Simulation summary

According to HISS, a regular germanium-germanium bond near the interface of GeO2 with (001) germanium (structural model 2) (0.3 Å into the Ge from interface 1, at a site bonded to 3 Ge + 1 O) (remark: one site in one model; shallow levels aren't counted) has an equilibrium charge state for any Fermi level position in the Ge gap of 0.00 e.
At the TASK level, near-interfacial oxygen vacancy in the HfO2/Ge(001) system (0.4 Å deep in a-HfO2 from interface 1 (top (001) surface of Ge)) (remark: one site in one model; shallow levels aren't counted) shows an equilibrium charge state for any Fermi level position in the Ge gap of 0.00 e.
According to TASK, interstitial hydrogen near the interface between Al2O3 and Ge(001) (5.8 Å into the amorphous Al2O3 from interface 2, the lower (001) face of Ge against Al2O3, bonded to 1 O at charge +1, bonded to 2 Al at charge -1) (remark: one site in one model; shallow levels aren't counted; includes a wider rearrangement of the stack) has an equilibrium charge state for any Fermi level position in the Ge gap of 1 e.